{"formula": "an isolated pair of neutral Ar and Ta atoms", "case": "lowest electronic state found, classical scattering by the repulsive part of the potential, Ar striking Ta at rest, by laboratory energy", "xc": "scalar-relativistic r2SCAN", "remark": "not checked against measurements", "nuclear stopping cross-section ε_n at an incident energy of 122 eV [eV Å²]": 156, "nuclear stopping cross-section ε_n at an incident energy of 366 eV [eV Å²]": 284, "nuclear stopping cross-section ε_n at an incident energy of 1221 eV [eV Å²]": 503, "nuclear stopping cross-section ε_n at an incident energy of 3662 eV [eV Å²]": 779}
{"formula": "pair of neutral O and Sr atoms in vacuum", "case": "projectile: Sr, target: O at rest, energy: lab frame, scattering: classical, potential: repulsive part, state: lowest found", "xc": "scalar-relativistic r2SCAN", "remark": "not checked against measurements", "nuclear stopping cross-section ε_n at an incident energy of 648 eV [eV Å²]": 442, "nuclear stopping cross-section ε_n at an incident energy of 1943 eV [eV Å²]": 811, "nuclear stopping cross-section ε_n at an incident energy of 6477 eV [eV Å²]": 1300, "nuclear stopping cross-section ε_n at an incident energy of 19430 eV [eV Å²]": 1730}
{"formula": "an isolated pair of neutral Mg and La atoms", "case": "lowest electronic state found, classical scattering by the repulsive part of the potential, La striking Mg at rest, by laboratory energy", "xc": "scalar-relativistic r2SCAN", "remark": "not checked against measurements", "nuclear stopping cross-section ε_n at an incident energy of 672 eV [eV Å²]": 732, "nuclear stopping cross-section ε_n at an incident energy of 2015 eV [eV Å²]": 1200, "nuclear stopping cross-section ε_n at an incident energy of 6715 eV [eV Å²]": 2000, "nuclear stopping cross-section ε_n at an incident energy of 20145 eV [eV Å²]": 2840}
{"formula": "pair of neutral In and La atoms in vacuum", "case": "projectile: In, target: La at rest, energy: lab frame, scattering: classical, potential: repulsive part, state: lowest found", "xc": "scalar-relativistic r2SCAN", "remark": "not checked against measurements", "nuclear stopping cross-section ε_n at an incident energy of 183 eV [eV Å²]": 530, "nuclear stopping cross-section ε_n at an incident energy of 548 eV [eV Å²]": 996, "nuclear stopping cross-section ε_n at an incident energy of 1827 eV [eV Å²]": 1880, "nuclear stopping cross-section ε_n at an incident energy of 5480 eV [eV Å²]": 3040}
{"formula": "pair of neutral Br and Ba atoms in vacuum", "case": "projectile: Ba, target: Br at rest, energy: lab frame, scattering: classical, potential: repulsive part, state: lowest found", "xc": "scalar-relativistic r2SCAN", "remark": "not checked against measurements", "nuclear stopping cross-section ε_n at an incident energy of 272 eV [eV Å²]": 721, "nuclear stopping cross-section ε_n at an incident energy of 816 eV [eV Å²]": 1310, "nuclear stopping cross-section ε_n at an incident energy of 2719 eV [eV Å²]": 2320, "nuclear stopping cross-section ε_n at an incident energy of 8156 eV [eV Å²]": 3650}
{"formula": "pair of neutral Cl and Bi atoms in vacuum", "case": "projectile: Bi, target: Cl at rest, energy: lab frame, scattering: classical, potential: repulsive part, state: lowest found", "xc": "scalar-relativistic r2SCAN", "remark": "not checked against measurements", "nuclear stopping cross-section ε_n at an incident energy of 690 eV [eV Å²]": 827, "nuclear stopping cross-section ε_n at an incident energy of 2069 eV [eV Å²]": 1500, "nuclear stopping cross-section ε_n at an incident energy of 6895 eV [eV Å²]": 2650, "nuclear stopping cross-section ε_n at an incident energy of 20685 eV [eV Å²]": 4040}
{"formula": "pair of neutral Xe and Hf atoms in vacuum", "case": "projectile: Hf, target: Xe at rest, energy: lab frame, scattering: classical, potential: repulsive part, state: lowest found", "xc": "scalar-relativistic r2SCAN", "remark": "not checked against measurements", "nuclear stopping cross-section ε_n at an incident energy of 236 eV [eV Å²]": 692, "nuclear stopping cross-section ε_n at an incident energy of 708 eV [eV Å²]": 1300, "nuclear stopping cross-section ε_n at an incident energy of 2359 eV [eV Å²]": 2430, "nuclear stopping cross-section ε_n at an incident energy of 7078 eV [eV Å²]": 4090}
{"formula": "pair of neutral K and Pd atoms in vacuum", "case": "projectile: K, target: Pd at rest, energy: lab frame, scattering: classical, potential: repulsive part, state: lowest found", "xc": "scalar-relativistic r2SCAN", "remark": "not checked against measurements", "nuclear stopping cross-section ε_n at an incident energy of 137 eV [eV Å²]": 209, "nuclear stopping cross-section ε_n at an incident energy of 410 eV [eV Å²]": 391, "nuclear stopping cross-section ε_n at an incident energy of 1367 eV [eV Å²]": 714, "nuclear stopping cross-section ε_n at an incident energy of 4102 eV [eV Å²]": 1060}
{"formula": "pair of neutral Se and Hf atoms in vacuum", "case": "projectile: Hf, target: Se at rest, energy: lab frame, scattering: classical, potential: repulsive part, state: lowest found", "xc": "scalar-relativistic r2SCAN", "remark": "not checked against measurements", "nuclear stopping cross-section ε_n at an incident energy of 326 eV [eV Å²]": 661, "nuclear stopping cross-section ε_n at an incident energy of 978 eV [eV Å²]": 1260, "nuclear stopping cross-section ε_n at an incident energy of 3260 eV [eV Å²]": 2360, "nuclear stopping cross-section ε_n at an incident energy of 9781 eV [eV Å²]": 3970}
{"formula": "an isolated pair of neutral Ne and Ca atoms", "case": "lowest electronic state found, classical scattering by the repulsive part of the potential, Ca striking Ne at rest, by laboratory energy", "xc": "scalar-relativistic r2SCAN", "remark": "not checked against measurements", "nuclear stopping cross-section ε_n at an incident energy of 299 eV [eV Å²]": 348, "nuclear stopping cross-section ε_n at an incident energy of 896 eV [eV Å²]": 552, "nuclear stopping cross-section ε_n at an incident energy of 2986 eV [eV Å²]": 866, "nuclear stopping cross-section ε_n at an incident energy of 8958 eV [eV Å²]": 1060}
{"formula": "pair of neutral Y and Cs atoms in vacuum", "case": "projectile: Cs, target: Y at rest, energy: lab frame, scattering: classical, potential: repulsive part, state: lowest found", "xc": "scalar-relativistic r2SCAN", "remark": "not checked against measurements", "nuclear stopping cross-section ε_n at an incident energy of 249 eV [eV Å²]": 727, "nuclear stopping cross-section ε_n at an incident energy of 748 eV [eV Å²]": 1320, "nuclear stopping cross-section ε_n at an incident energy of 2495 eV [eV Å²]": 2310, "nuclear stopping cross-section ε_n at an incident energy of 7485 eV [eV Å²]": 3680}
{"formula": "pair of neutral Ge and As atoms in vacuum", "case": "projectile: Ge, target: As at rest, energy: lab frame, scattering: classical, potential: repulsive part, state: lowest found", "xc": "scalar-relativistic r2SCAN", "remark": "not checked against measurements", "nuclear stopping cross-section ε_n at an incident energy of 197 eV [eV Å²]": 373, "nuclear stopping cross-section ε_n at an incident energy of 591 eV [eV Å²]": 704, "nuclear stopping cross-section ε_n at an incident energy of 1969 eV [eV Å²]": 1330, "nuclear stopping cross-section ε_n at an incident energy of 5908 eV [eV Å²]": 2050}
{"formula": "pair of neutral Ga and Cs atoms in vacuum", "case": "projectile: Ga, target: Cs at rest, energy: lab frame, scattering: classical, potential: repulsive part, state: lowest found", "xc": "scalar-relativistic r2SCAN", "remark": "not checked against measurements", "nuclear stopping cross-section ε_n at an incident energy of 152 eV [eV Å²]": 339, "nuclear stopping cross-section ε_n at an incident energy of 457 eV [eV Å²]": 622, "nuclear stopping cross-section ε_n at an incident energy of 1525 eV [eV Å²]": 1150, "nuclear stopping cross-section ε_n at an incident energy of 4574 eV [eV Å²]": 1810}
{"formula": "pair of neutral N and Ca atoms in vacuum", "case": "projectile: Ca, target: N at rest, energy: lab frame, scattering: classical, potential: repulsive part, state: lowest found", "xc": "scalar-relativistic r2SCAN", "remark": "not checked against measurements; the basis may hold a barely bound electron too tightly", "nuclear stopping cross-section ε_n at an incident energy of 1158 eV [eV Å²]": 521, "nuclear stopping cross-section ε_n at an incident energy of 3861 eV [eV Å²]": 758, "nuclear stopping cross-section ε_n at an incident energy of 11584 eV [eV Å²]": 897}
{"formula": "pair of neutral Hf and Pt atoms in vacuum", "case": "projectile: Pt, target: Hf at rest, energy: lab frame, scattering: classical, potential: repulsive part, state: lowest found", "xc": "scalar-relativistic r2SCAN", "remark": "not checked against measurements", "nuclear stopping cross-section ε_n at an incident energy of 209 eV [eV Å²]": 538, "nuclear stopping cross-section ε_n at an incident energy of 628 eV [eV Å²]": 1110, "nuclear stopping cross-section ε_n at an incident energy of 2093 eV [eV Å²]": 2250, "nuclear stopping cross-section ε_n at an incident energy of 6279 eV [eV Å²]": 4010}
{"formula": "pair of neutral P and Mn atoms in vacuum", "case": "projectile: P, target: Mn at rest, energy: lab frame, scattering: classical, potential: repulsive part, state: lowest found", "xc": "scalar-relativistic r2SCAN", "remark": "not checked against measurements", "nuclear stopping cross-section ε_n at an incident energy of 156 eV [eV Å²]": 215, "nuclear stopping cross-section ε_n at an incident energy of 469 eV [eV Å²]": 388, "nuclear stopping cross-section ε_n at an incident energy of 1564 eV [eV Å²]": 627, "nuclear stopping cross-section ε_n at an incident energy of 4691 eV [eV Å²]": 855}
{"formula": "an isolated pair of neutral Cs and Bi atoms", "case": "lowest electronic state found, classical scattering by the repulsive part of the potential, Cs striking Bi at rest, by laboratory energy", "xc": "scalar-relativistic r2SCAN", "remark": "not checked against measurements", "nuclear stopping cross-section ε_n at an incident energy of 164 eV [eV Å²]": 522, "nuclear stopping cross-section ε_n at an incident energy of 491 eV [eV Å²]": 988, "nuclear stopping cross-section ε_n at an incident energy of 1636 eV [eV Å²]": 1880, "nuclear stopping cross-section ε_n at an incident energy of 4908 eV [eV Å²]": 3120}
{"formula": "pair of neutral Ar and In atoms in vacuum", "case": "projectile: Ar, target: In at rest, energy: lab frame, scattering: classical, potential: repulsive part, state: lowest found", "xc": "scalar-relativistic r2SCAN", "remark": "not checked against measurements", "nuclear stopping cross-section ε_n at an incident energy of 135 eV [eV Å²]": 229, "nuclear stopping cross-section ε_n at an incident energy of 404 eV [eV Å²]": 401, "nuclear stopping cross-section ε_n at an incident energy of 1348 eV [eV Å²]": 703, "nuclear stopping cross-section ε_n at an incident energy of 4044 eV [eV Å²]": 1030}
{"formula": "pair of neutral Ar and Sr atoms in vacuum", "case": "projectile: Ar, target: Sr at rest, energy: lab frame, scattering: classical, potential: repulsive part, state: lowest found", "xc": "scalar-relativistic r2SCAN", "remark": "not checked against measurements", "nuclear stopping cross-section ε_n at an incident energy of 146 eV [eV Å²]": 282, "nuclear stopping cross-section ε_n at an incident energy of 437 eV [eV Å²]": 480, "nuclear stopping cross-section ε_n at an incident energy of 1456 eV [eV Å²]": 757, "nuclear stopping cross-section ε_n at an incident energy of 4368 eV [eV Å²]": 1090}
{"formula": "pair of neutral Cs and Os atoms in vacuum", "case": "projectile: Cs, target: Os at rest, energy: lab frame, scattering: classical, potential: repulsive part, state: lowest found", "xc": "scalar-relativistic r2SCAN", "remark": "not checked against measurements", "nuclear stopping cross-section ε_n at an incident energy of 170 eV [eV Å²]": 472, "nuclear stopping cross-section ε_n at an incident energy of 510 eV [eV Å²]": 940, "nuclear stopping cross-section ε_n at an incident energy of 1699 eV [eV Å²]": 1820, "nuclear stopping cross-section ε_n at an incident energy of 5096 eV [eV Å²]": 3080}
{"formula": "pair of neutral Cl and Au atoms in vacuum", "case": "projectile: Cl, target: Au at rest, energy: lab frame, scattering: classical, potential: repulsive part, state: lowest found", "xc": "scalar-relativistic r2SCAN", "remark": "not checked against measurements", "nuclear stopping cross-section ε_n at an incident energy of 118 eV [eV Å²]": 127, "nuclear stopping cross-section ε_n at an incident energy of 354 eV [eV Å²]": 242, "nuclear stopping cross-section ε_n at an incident energy of 1180 eV [eV Å²]": 444, "nuclear stopping cross-section ε_n at an incident energy of 3540 eV [eV Å²]": 684}
{"formula": "pair of neutral B and Se atoms in vacuum", "case": "projectile: Se, target: B at rest, energy: lab frame, scattering: classical, potential: repulsive part, state: lowest found", "xc": "scalar-relativistic r2SCAN", "remark": "not checked against measurements", "nuclear stopping cross-section ε_n at an incident energy of 831 eV [eV Å²]": 393, "nuclear stopping cross-section ε_n at an incident energy of 2492 eV [eV Å²]": 626, "nuclear stopping cross-section ε_n at an incident energy of 8305 eV [eV Å²]": 938, "nuclear stopping cross-section ε_n at an incident energy of 24916 eV [eV Å²]": 1130}
{"formula": "pair of neutral Si and Fe atoms in vacuum", "case": "projectile: Si, target: Fe at rest, energy: lab frame, scattering: classical, potential: repulsive part, state: lowest found", "xc": "scalar-relativistic r2SCAN", "remark": "not checked against measurements", "nuclear stopping cross-section ε_n at an incident energy of 150 eV [eV Å²]": 192, "nuclear stopping cross-section ε_n at an incident energy of 451 eV [eV Å²]": 350, "nuclear stopping cross-section ε_n at an incident energy of 1503 eV [eV Å²]": 562, "nuclear stopping cross-section ε_n at an incident energy of 4509 eV [eV Å²]": 770}
{"formula": "pair of neutral H and Ca atoms in vacuum", "case": "projectile: H, target: Ca at rest, energy: lab frame, scattering: classical, potential: repulsive part, state: lowest found", "xc": "scalar-relativistic r2SCAN", "remark": "not checked against measurements", "nuclear stopping cross-section ε_n at an incident energy of 103 eV [eV Å²]": 4.08, "nuclear stopping cross-section ε_n at an incident energy of 308 eV [eV Å²]": 5.17, "nuclear stopping cross-section ε_n at an incident energy of 1025 eV [eV Å²]": 5.01, "nuclear stopping cross-section ε_n at an incident energy of 3075 eV [eV Å²]": 3.93}
{"formula": "pair of neutral Ti and Ta atoms in vacuum", "case": "projectile: Ta, target: Ti at rest, energy: lab frame, scattering: classical, potential: repulsive part, state: lowest found", "xc": "scalar-relativistic r2SCAN", "remark": "not checked against measurements", "nuclear stopping cross-section ε_n at an incident energy of 478 eV [eV Å²]": 625, "nuclear stopping cross-section ε_n at an incident energy of 1434 eV [eV Å²]": 1220, "nuclear stopping cross-section ε_n at an incident energy of 4780 eV [eV Å²]": 2320, "nuclear stopping cross-section ε_n at an incident energy of 14341 eV [eV Å²]": 3730}
{"formula": "pair of neutral Ag and I atoms in vacuum", "case": "projectile: I, target: Ag at rest, energy: lab frame, scattering: classical, potential: repulsive part, state: lowest found", "xc": "scalar-relativistic r2SCAN", "remark": "not checked against measurements", "nuclear stopping cross-section ε_n at an incident energy of 218 eV [eV Å²]": 581, "nuclear stopping cross-section ε_n at an incident energy of 653 eV [eV Å²]": 1160, "nuclear stopping cross-section ε_n at an incident energy of 2176 eV [eV Å²]": 2200, "nuclear stopping cross-section ε_n at an incident energy of 6529 eV [eV Å²]": 3570}
{"formula": "pair of neutral Br and Os atoms in vacuum", "case": "projectile: Br, target: Os at rest, energy: lab frame, scattering: classical, potential: repulsive part, state: lowest found", "xc": "scalar-relativistic r2SCAN", "remark": "not checked against measurements", "nuclear stopping cross-section ε_n at an incident energy of 142 eV [eV Å²]": 286, "nuclear stopping cross-section ε_n at an incident energy of 426 eV [eV Å²]": 563, "nuclear stopping cross-section ε_n at an incident energy of 1420 eV [eV Å²]": 1060, "nuclear stopping cross-section ε_n at an incident energy of 4260 eV [eV Å²]": 1770}
{"formula": "pair of neutral Zn and I atoms in vacuum", "case": "projectile: I, target: Zn at rest, energy: lab frame, scattering: classical, potential: repulsive part, state: lowest found", "xc": "scalar-relativistic r2SCAN", "remark": "not checked against measurements", "nuclear stopping cross-section ε_n at an incident energy of 294 eV [eV Å²]": 594, "nuclear stopping cross-section ε_n at an incident energy of 882 eV [eV Å²]": 1140, "nuclear stopping cross-section ε_n at an incident energy of 2941 eV [eV Å²]": 2130, "nuclear stopping cross-section ε_n at an incident energy of 8823 eV [eV Å²]": 3360}
{"formula": "pair of neutral Ca and Ru atoms in vacuum", "case": "projectile: Ca, target: Ru at rest, energy: lab frame, scattering: classical, potential: repulsive part, state: lowest found", "xc": "scalar-relativistic r2SCAN", "remark": "not checked against measurements", "nuclear stopping cross-section ε_n at an incident energy of 140 eV [eV Å²]": 212, "nuclear stopping cross-section ε_n at an incident energy of 419 eV [eV Å²]": 406, "nuclear stopping cross-section ε_n at an incident energy of 1397 eV [eV Å²]": 749, "nuclear stopping cross-section ε_n at an incident energy of 4190 eV [eV Å²]": 1120}
{"formula": "pair of neutral S and Re atoms in vacuum", "case": "projectile: Re, target: S at rest, energy: lab frame, scattering: classical, potential: repulsive part, state: lowest found", "xc": "scalar-relativistic r2SCAN", "remark": "not checked against measurements", "nuclear stopping cross-section ε_n at an incident energy of 681 eV [eV Å²]": 683, "nuclear stopping cross-section ε_n at an incident energy of 2042 eV [eV Å²]": 1290, "nuclear stopping cross-section ε_n at an incident energy of 6808 eV [eV Å²]": 2290, "nuclear stopping cross-section ε_n at an incident energy of 20424 eV [eV Å²]": 3530}
{"formula": "pair of neutral Ne and K atoms in vacuum", "case": "projectile: K, target: Ne at rest, energy: lab frame, scattering: classical, potential: repulsive part, state: lowest found", "xc": "scalar-relativistic r2SCAN", "remark": "not checked against measurements", "nuclear stopping cross-section ε_n at an incident energy of 294 eV [eV Å²]": 344, "nuclear stopping cross-section ε_n at an incident energy of 881 eV [eV Å²]": 545, "nuclear stopping cross-section ε_n at an incident energy of 2938 eV [eV Å²]": 847, "nuclear stopping cross-section ε_n at an incident energy of 8813 eV [eV Å²]": 1020}
{"formula": "an isolated pair of neutral Nb and Hg atoms", "case": "lowest electronic state found, classical scattering by the repulsive part of the potential, Hg striking Nb at rest, by laboratory energy", "xc": "scalar-relativistic r2SCAN", "remark": "not checked against measurements", "nuclear stopping cross-section ε_n at an incident energy of 316 eV [eV Å²]": 743, "nuclear stopping cross-section ε_n at an incident energy of 948 eV [eV Å²]": 1440, "nuclear stopping cross-section ε_n at an incident energy of 3159 eV [eV Å²]": 2780, "nuclear stopping cross-section ε_n at an incident energy of 9477 eV [eV Å²]": 4650}